When a surface F atom (bonded to Hf; 0.5 Å below the adsorbate-free surface's top heavy atom) beside intact adsorbed ClF3 on F-terminated m-HfO2(-111) (18.3 F nm⁻²) (at a coverage of 0.76/nm²) is calculated with r²SCAN+rVV10 (remark: the surface is metastable, as it has a lower form; partly dissociated, with a bond stretched by over 18%; a bond of the surface opens), the d(F–Hf) is 1.91 angstrom.